Calculated properties

* tetragonal Pd-Ag-Ga compound Pd<sub>4</sub>Ag<sub>3</sub>Ga (I4/mmm): r2SCAN meta-GGA absorption of a small sphere in water (400 to 700 nm) 21 μm²/μm³, absorption of a small sphere in water (700 to 1350 nm) 5.0 μm²/μm³
* La2YSi2 (P4/mbm): r2SCAN meta-GGA absorption of a small sphere in water (400 to 700 nm) 17 μm²/μm³, absorption of a small sphere in water (700 to 1350 nm) 5.2 μm²/μm³